Calculations on a (11-1) slab of silver bismuth selenide (Ag3BiSe4) in C2/m, No. 12 with r2SCAN+rVV10 (remark: perhaps lowered by a distortion) yield a surface energy of 0.5 J m-2. Calculations on scandium molybdenum oxide (Sc3MoO6) in R-3, No. 148 with r2SCAN+U+rVV10 yield a G-modulus of 74 GPa and a Young's modulus E of 197 GPa.